Formula  Space group  Case  Theory  Remark  Result
C₄H₄Cl₂HgN₂O  #14  at 4.5 GPa  optB86b-vdW  -  calculated VBM–CBM gap 2.59 eV
Ba₂GaNbO₆  #123  uniaxially strained by -1.6% along [100]  DFT (r2SCAN)  -  strain energy per atom 2.805 meV per atom; uniaxial stress (tension positive) -4.299 GPa
O₅Ti₄  #87  biaxial ε∥ = -2%, (001) plane  HSE12s  doubtful  electronic density of states near the Fermi level (within about 0.2 eV) 0.199 states/eV per atom
ZrAu2Al  P63/mmc  -1.6% biaxial strain in the (0001) plane  DFT (PBEsol)  -  electronic density of states near the Fermi level (within about 0.2 eV) 0.538 states/eV per atom; strain energy per atom 7.960 meV per atom; average in-plane normal stress (+ tensile, − compressive) -4.340 GPa
AlCaInSe₄  #82  biaxial ε∥ = +1%, (100) plane  DFT (r2SCAN)  -  orientationally averaged effective hole mass (harmonic average) 1.244 m_e; strain energy per atom 0.629 meV per atom; average in-plane normal stress (+ tensile, − compressive) 0.383 GPa
AlCoRuV  #99  lattice parameters set to VRuCoGa values  PET-OMat-S (machine-learned potential)  -  single-crystal elastic constant C44 98.90 GPa; Poisson's ratio from the Hill-averaged bulk and shear moduli 0.286; vL (polycrystal) 6.422 km s⁻¹; vt (polycrystal) 3.513 km s⁻¹; θD from the mean sound velocity 497.1 K
Ga₂Ru₈TaZr₅  #10  biaxial ε∥ = +1.6%, (100) plane  DFT (r2SCAN)  -  largest Ta–ligand distance in the first coordination shell 2.760 Å; out-of-plane strain ε⊥ for the (100) orientation -1.425 %
PdPtRu₆Si₄  #6  -  hybrid DFT (HSE06)  doubtful: it includes the strain energy of another functional's geometry  E_form -0.57 eV atom⁻¹
As₃B₄Ga₂Sb₃  #156  -  PET-OMAD-S+D3(BJ) (machine-learned potential)  -  cell volume per atom 18.1 A^3/atom
beta-gallium monosulfide  #194  uniaxially strained by +1.5% along [112̄0]  MS1  -  orientationally averaged effective hole mass (harmonic average) 0.559 m_e
CaGaNO  #29  -  TASK  -  calculated VBM–CBM gap 3.53 eV
Ag₂CdSe₂SiTe₂  #6  -  TM  doubtful: it includes the strain energy of another functional's geometry  relative energy vs. Fmm2 ordering -3.049 meV per atom
ordered SnZnTe₀.₇₅Se₁.₂₅  #8  -  BEEF-vdW  doubtful: it includes the strain energy of another functional's geometry  E_form -0.37 eV atom⁻¹
Pb₃SSeSnTe₂  #25  biaxial ε∥ = +1.6%, (001) plane  DFT (r2SCAN)  -  cell volume per atom 31.7 A^3/atom
Al₄CdIr₄Rh₄Sc₃  #215  -  DFT (r2SCAN)  doubtful  electronic density of states near the Fermi level (within about 0.4 eV) 0.190 states/eV per atom
AuCuF₆K₂  #139  -  DFT (PBEsol)  -  cell volume per atom 15.2 A^3/atom
La4FeAg2  C2/m  at 6 GPa  HSEsol+SOC  -  electronic density of states near the Fermi level (within about 0.2 eV) 0.615 states/eV per atom
NiPt₃  #123  uniaxially strained by +1.6% along [001]  DFT (PBEsol)  -  average transverse strain -0.556 %
CHf₄O  #65  -  MACE-MPA-0 (machine-learned potential)  -  cell volume per atom 15.8 A^3/atom
Cr₂N₅Nb₂V  #44  -  PBEsol+DMFT  -  long-time d-shell moment in the paramagnet (maximum over sites) 2.405 μB; largest instantaneous d-shell moment m_inst 2.752 μB
ZrNiGe4  P4/mmm  -  DFT (LDA)  -  electronic density of states near the Fermi level (within about 0.2 eV) 0.445 states/eV per atom
TeZr₇  #225  -  BEEF-vdW  -  compression modulus 95 GPa
Rh4CuAl5  P4/mmm  -  SOGGA11  -  single-crystal elastic constant C33 239.2 GPa; single-crystal elastic constant C44 96.92 GPa; Poisson's ratio from the Hill-averaged bulk and shear moduli 0.281; vL (polycrystal) 6.151 km s⁻¹; vt (polycrystal) 3.395 km s⁻¹; θD from the mean sound velocity 472.6 K
Ag₂Cu₃Sn  #38  -  WC  -  electronic density of states near the Fermi level (within about 0.2 eV) 0.295 states/eV per atom
Cr₃N₄Nb₄W  #38  uniaxially strained by -0.5% along [100]  MACE-MPA-0 (machine-learned potential)  -  cell volume per atom 11.6 A^3/atom
Fe₁₇Sc₂  #166  -  hybrid DFT (HSE06)  -  calculated VBM–CBM gap 0.00 eV
Ba₃Ge₂Si₂  #71  -  DFT (r2SCAN)  -  largest Ge–ligand distance in the first coordination shell 2.495 Å
AgCaGa₃  #107  -  PET-OMat-S (machine-learned potential)  -  single-crystal elastic constant C44 23.70 GPa; Poisson's ratio from the Hill-averaged bulk and shear moduli 0.344; vL (polycrystal) 3.676 km s⁻¹; vt (polycrystal) 1.790 km s⁻¹; θD from the mean sound velocity 218.0 K
Bi₃S₄  #166  biaxial ε∥ = +1.6%, (0001) plane  r²SCAN+D3(BJ)  -  out-of-plane strain ε⊥ for the (0001) orientation -2.266 %
CrMo₂N₂Si  #99  -  PET-OMat-S (machine-learned potential)  -  cell volume per atom 11.0 A^3/atom
InGaSSe  Pmn21  +1% biaxial strain in the (001) plane  DFT (LDA)  -  calculated smallest direct gap 1.319 eV
Zr5AlC2  P-6m2  -  revTPSS  -  electronic density of states near the Fermi level (within about 0.2 eV) 0.432 states/eV per atom